crystal, symmetry, measured, functional, remark, result
Al2Ge5O13, P-1, -, G0W0 with the Bethe-Salpeter equation (from r²SCAN), -, theoretical optical bandgap at the G0W0/BSE level 4.67 eV; lowest direct excitonic transition energy from G₀W₀ and the Bethe–Salpeter equation 4.67 eV; theoretical exciton binding energy included in the optical gap 0.37 eV
Na3As, P63cm, -, G0W0 with the Wannier-Mott model (from r²SCAN), with the binding by the Wannier-Mott model, theoretical optical bandgap at the G0W0/BSE level 1.08 eV; lowest direct excitonic transition energy from G₀W₀ and the Bethe–Salpeter equation 1.08 eV
MgGa2SiP4, I-42m, -, G0W0 with the Wannier-Mott model (from r²SCAN), with the binding by the Wannier-Mott model, theoretical optical bandgap at the G0W0/BSE level 2.37 eV; lowest direct excitonic transition energy from G₀W₀ and the Bethe–Salpeter equation 2.37 eV
Y11AgNb3ReO28, P1, -, G0W0 with the Bethe-Salpeter equation (from r²SCAN), -, theoretical optical bandgap at the G0W0/BSE level 1.16 eV; theoretical exciton binding energy included in the optical gap 0.84 eV
CdAs2O6, P-31m, -, G0W0 with the Bethe-Salpeter equation (from r²SCAN), "estimated for the indirect exciton, with the direct one at 5.10 eV", theoretical optical bandgap at the G0W0/BSE level 4.63 eV
rock-salt SrO, -, band gap = 5.8 eV, G0W0 with the Bethe-Salpeter equation (from r²SCAN), "estimated for the indirect exciton, with the direct one at 5.27 eV", theoretical optical bandgap at the G0W0/BSE level 5.14 eV
NiHf15O32, P1, -, G0W0 with the Bethe-Salpeter equation (from r²SCAN), -, theoretical optical bandgap at the G0W0/BSE level 1.59 eV; theoretical exciton binding energy included in the optical gap 1.15 eV
BaLaHOF2, P4/nmm, -, G0W0 with the Bethe-Salpeter equation (from r²SCAN), "estimated for the indirect exciton, with the direct one at 4.32 eV", theoretical optical bandgap at the G0W0/BSE level 3.78 eV
GaO, Pbca, -, G0W0 with the Wannier-Mott model (from r²SCAN), with the binding by the Wannier-Mott model, theoretical optical bandgap at the G0W0/BSE level 3.68 eV; lowest direct excitonic transition energy from G₀W₀ and the Bethe–Salpeter equation 3.68 eV
CaAl2ThO6, Pmn21, -, G0W0 with the Bethe-Salpeter equation (from r²SCAN), -, theoretical optical bandgap at the G0W0/BSE level 7.85 eV; lowest direct excitonic transition energy from G₀W₀ and the Bethe–Salpeter equation 7.91 eV; theoretical exciton binding energy included in the optical gap 0.75 eV
Cs2Ba2SrO4, P-3m1, -, G0W0 with the Bethe-Salpeter equation (from r²SCAN), "estimated for the indirect exciton, with the direct one at 2.93 eV", theoretical optical bandgap at the G0W0/BSE level 2.74 eV
Ga2Al4O9, C2/m, -, G0W0 with the Bethe-Salpeter equation (from r²SCAN), -, theoretical optical bandgap at the G0W0/BSE level 6.29 eV; lowest direct excitonic transition energy from G₀W₀ and the Bethe–Salpeter equation 6.35 eV; theoretical exciton binding energy included in the optical gap 0.52 eV